Computed values

We ran optPBE-vdW on a (010)-oriented Ba3In2Bi4 surface (space group C2/m) (9.8 Å thick) and found that its vacuum work function is 3.53 eV.

When a Hf_Zr center in Zr2MoB6 (space group P6/mmm) (1 out of 12) is calculated with GGA-PBEsol, the energy of substitution is 0.03 eV.

We ran HSE06 on an As_Mg center in magnesium acetylide (MgC2) (space group P4_2/mnm) (1 out of 16) and found that its total spin moment per cell is 1 μ_B and its maximum site-projected spin moment is 0.350 μ_B.

We ran r2SCAN+D3(BJ) on a Se_Te center in Zr3Te2 (space group I4/mmm) (1 out of 10) and found that its a-axis lattice constant is 3.734 Å, its unit-cell parameter c is 18.00 Å, its average nearest-neighbor distance at the 5-coordinate dopant site is 2.769 Å and its volume change per atom is -1.174 %.

We ran vdW-DF3-opt2 on a 2D sheet of Hf3S4Se2 (space group P31m) (number of layers: 3) (remark: doubtful) and found that its valence band maximum below the vacuum level is 6.07 eV.

We ran HSE06 on a (110)-oriented LiScIrSb surface (space group F-43m) (9.0 Å thick) and found that its vacuum work function is 2.51 eV.

When BaSrAgCuO4 (space group Pmmm) is calculated with PBEsol+DMFT, the max. long-lived d moment (PM state) is 0.013 μ_B, the largest instantaneous d-electron local moment is 0.365 μ_B and the mass enhancement m*/m is 1.003.

We ran LDA on Ir4Pt4Cu3Ni3 (space group P1) (remark: doubtful: it includes the strain energy of another functional's geometry) and found that its formation enthalpy is 0.07 eV/atom.

We ran GGA-PBEsol on a (0001)-cut slab of Co3Zn2Ge2 (slab thickness of about 13 Å, surface indexed in the ordered cell) and found that its near-Fermi-level density of states (DOS, window half-width ≈ 0.2 eV) is 0.623 states/eV per atom.

When a Be_Co center in MnCo2Al (space group Fm-3m) (1 out of 16) is calculated with r²SCAN, the energy of substitution is 0.10 eV.

When a (001)-oriented Y2Sb surface (space group P4/nmm) (8.4 Å thick) is calculated with PET-MAD-S 1.6 (machine-learned potential), the surface energy σ is 0.81 J/m².

We ran HSE06 on a Sc_Sr center in SrCa2LaIr (space group P4/mmm) (Sc doping level: 25%) and found that its near-Fermi-level density of states (DOS, window half-width ≈ 0.4 eV) is 0.600 states/eV per atom.

When a Ta_Zr center (site 2 of 2) in Zr2WMoS8 (space group Pm) (1 out of 8) is calculated with HSEsol, the near-Fermi-level density of states (DOS, window half-width ≈ 0.4 eV) is 0.327 states/eV per atom.

We ran HSE06 on Mg6Rh2Pt (space group P-3m1) and found that its near-Fermi-level density of states (DOS, window half-width ≈ 0.4 eV) is 0.234 states/eV per atom.

We ran r²SCAN on a neutral W vacancy in WO3 (space group P63/mcm) (24-atom cell, O-rich) and found that its energy of formation is 4.30 eV.

We ran HSE06 on CuNi2TeO6 (space group R3) (remark: doubtful) and found that its maximum site-projected spin moment is 1.705 μ_B.

When A15 triniobium aluminide (space group Pm-3n) is calculated with BEEF-vdW, the near-Fermi-level density of states (DOS, window half-width ≈ 0.4 eV) is 1.289 states/eV per atom.

We ran AM05 on a Pd_Au center (site 1 of 3) in PtAu3 (space group Pmm2) (1 out of 24) (remark: doubtful: it includes the strain energy of another functional's geometry) and found that its energy of substitution is -0.19 eV.

We ran r²SCAN on a (010)-oriented Cu2CdGeS3Se surface (space group Cm) (7.8 Å thick) and found that its surface energy σ is 0.58 J/m².

We ran SevenNet-0 (machine-learned potential) on a v_Ta⁰ center (site 2 of 3) in Ta4NbVN6 (space group P-6) (36-atom host supercell, chemical potentials taken from the elemental phases) and found that its energy of formation is 2.90 eV.

We ran r²SCAN on a (001)-oriented marcasite-type nickel diselenide surface (space group Pnnm) (5.4 Å thick) and found that its average nearest-neighbor distance ⟨d_NN⟩ is 2.327 Å, its vertical distance between the film's topmost and bottommost nuclei is 3.622 Å and its shortest nearest-neighbor distance is 2.251 Å.

When Ca3Au9Sn2 (space group C2/m) is calculated with PET-MAD-S 1.6 (machine-learned potential) (remark: doubtful: it relaxed to a cell whose proportions differ from the given one's by over 8%), the formation enthalpy is -0.51 eV/atom.

We ran MACE-MPA-0 (machine-learned potential) on a (10-11)-oriented Nb7Fe6 mu phase surface (4.2 Å thick) and found that its surface energy σ is 2.46 J/m².

We ran rVV10 on a sheet of CoS2O6F2 (space group P-3) (2 layers) and found that its cleaving energy is 0.22 J/m².

We ran GGA-PBEsol on Rb2ZrSb2 (space group Ibam) and found that its hole eff. mass (directional harmonic avg.) is 0.313 m₀, its Hill-averaged shear modulus G_H is 5.62 GPa, its VRH Young's modulus is 15.18 GPa, its maximum phonon frequency at Γ (simulation cell) is 247.4 cm⁻¹, its ν_VRH is 0.351 and its longitudinal wave speed c_L in a polycrystal is 2.482 km s⁻¹.

Experimentally, Ga2S3 (Cc) has a band gap of 2.8 eV. We ran HSE06 on gallium sesquisulfide (Ga2S3) (space group I4_1md) and found that its calculated widest DOS gap near the Fermi level E_F is 3.648 eV and its calculated electronic gap between occupied and empty levels is 3.648 eV.

When a Si_O center (next to 4 Gd) in pyrochlore gadolinium stannate (1 out of 28) is calculated with SCAN+rVV10, the energy of substitution is 13.21 eV.

We ran BEEF-vdW on a Co_Ni⁰ center (next to 4 Cu and 8 Ni) in CoNiCu (space group P4mm) (periodic cell with 54 atoms) (remark: doubtful) and found that its total spin moment per cell is 40.66 μ_B.

When a (101)-oriented Zr4NiCu surface (space group P4/mcc) (4.0 Å thick) is calculated with HISS+SOC, the calculated band gap is 0.00 eV.

When SnSeS (space group Pc) is calculated with GLLB-SC, the electron effective mass is 0.29 m₀.

We ran optB88-vdW on a H_O center (site 1 of 3) in silicon dioxide (SiO2) (space group Ama2) (1 out of 32) and found that its total spin moment per cell is 1 μ_B and its maximum site-projected spin moment is 0.308 μ_B.

When Rh6Al2B (space group Fm-3m) is calculated with MACE-MPA-0 (machine-learned potential), the longitudinal wave speed c_L in a polycrystal is 5.850 km s⁻¹, the transverse wave speed c_T in a polycrystalline solid is 2.898 km s⁻¹ and the θ_D^el is 405.8 K.